Computed values

## tetragonal TlSn2Sb (I-42d, No. 122)
r²SCAN results
net spin moment: 0.0 μ_B/atom

## monoclinic BaAl2Te4 (P2/m, No. 10)
r2SCAN+rVV10 results
net spin moment: 0.0 μ_B/atom

## AgTe (P-3m1), (01-13) surface
r2SCAN+D4 results
vacuum work function: 5.0 eV

## InHf3S6 (R-3m)
r2SCAN+rVV10 results
ρ: 6.06 g/cm³
E_hull (compound itself excluded from the hull): 21 meV atom⁻¹
cohesion energy: 5.72 eV/atom
N(EF): 0.27 per eV per atom

## trigonal ZrTiTaW2C5 (P3m1, No. 156)
r²SCAN results
volume: 11 Å³ per atom

## Ba4CaGe2Bi (I4/mcm)
r²SCAN results
remark: the magnetic order is undecided
maximum on-site magnetic moment: 0.05 Bohr magnetons
μ_0M_s: 0.04 T
magnitude of the spin polarization at the Fermi level: 55 %

## cubic LiCu4Ge (F-43m, No. 216)
GGA-PBEsol results
volume: 13 Å³ per atom

## orthorhombic Ta3Co3GaSiAs (C222, No. 21), (310)-oriented surface, no spin
r²SCAN results
remark: may be polar
surface formation energy: 2.8 J m-2